{"compound": "Ag5Ti2", "space_group": "I4/mmm, no. 139", "method": "r²SCAN", "volume [Å³ per atom]": 17.2}
{"compound": "SnZrO4", "space_group": "I-4m2, no. 119", "method": "r²SCAN", "mn* parallel to the (001) plane [m_0]": 0.47, "conduction-band effective mass along c [m_0]": 0.60}
{"compound": "CuZn5", "space_group": "P-62m", "method": "r²SCAN", "avg. Im ε_inter for λ from 800 to 2500 nm": 15}
{"compound": "PuCs5O6", "space_group": "C2/m, no. 12", "method": "r²SCAN", "volume magnetization μ0M [T]": 0.041}
{"compound": "SnAlPt2", "space_group": "P21/m, no. 11", "system": "recoil-free γ-ray resonance absorption by tin-119", "method": "r²SCAN", "δ(Sn) relative to CaSnO3 or SnO2 [mm/s]": 1.80, "quadrupole splitting ΔEQ of Sn [mm/s]": -0.66, "Vzz at the Sn nucleus [×10²¹ V/m²]": 7.24, "EFG asymmetry (Sn)": 0.76}
{"compound": "C15H13BrO3S", "space_group": "P21, no. 4", "method": "r2SCAN+rVV10", "Vzz at the S nucleus [×10²¹ V/m²]": 15.8, "EFG asymmetry (S)": 0.46, "abs(CQ) for S [MHz]": 26.5, "highest S NQR frequency [MHz]": 13.7, "Vzz at the Br nucleus [×10²¹ V/m²]": 76.3, "EFG asymmetry (Br)": 0.13}
{"compound": "MgGd", "space_group": "P4/mmm, no. 123", "method": "r²SCAN", "imaginary part of the interband dielectric function at 0.5 eV": 46, "imaginary part of the interband dielectric function at 0.75 eV": 30, "imaginary part of the interband dielectric function at 1 eV": 21, "imaginary part of the interband dielectric function at 1.25 eV": 17, "imaginary part of the interband dielectric function at 1.5 eV": 18, "imaginary part of the interband dielectric function at 2 eV": 13}
{"compound": "PtAgF5", "space_group": "C2/c, no. 15", "method": "r²SCAN", "mean Bader effective charge QB of Ag [e]": 0.96, "mean Bader effective charge QB of Pt [e]": 1.99, "mean Bader effective charge QB of F [e]": -0.59}
{"compound": "GaSBr7", "space_group": "Pc, no. 7", "method": "r2SCAN+rVV10", "calculated Eg [eV]": 2.41}
{"compound": "ZrKS2F", "space_group": "P21/m, no. 11", "method": "r²SCAN", "nearest-neighbour Zr–F distance [angstrom]": 2.00, "nearest-neighbour Zr–S distance [angstrom]": 2.52, "nearest-neighbour K–F distance [angstrom]": 2.60}
{"compound": "Rh4CaP2", "space_group": "P42/mnm, no. 136", "method": "r²SCAN", "Vzz at the Ca nucleus [×10²¹ V/m²]": 2.60, "EFG asymmetry (Ca)": 0.99, "abs(CQ) for Ca [MHz]": 2.57, "highest Ca NQR frequency [MHz]": 0.492, "Vzz at the Rh nucleus [×10²¹ V/m²]": -6.85, "EFG asymmetry (Rh)": 0.71}
{"compound": "PdRh5Zr6", "space_group": "Immm, no. 71", "method": "r²SCAN", "volume [Å³ per atom]": 17.8}